Simulation summary

RPA@r2SCAN run on Mo3WN2 [#25] finished: enthalpy of mixing ΔH_mix from the Pmmn end members Mo2N and W2N = -8.680 meV atom⁻¹